{"formula": "orthorhombic Ba₄Cu₂Sc₂O₉", "sg": "Fmmm, no. 69", "xc": "r2SCAN+U", "mean Bader charge (Ba) [e]": 1.54, "mean Bader charge (Cu) [e]": 0.87, "mean Bader charge (Sc) [e]": 2.07, "mean Bader charge (O) [e]": -1.34}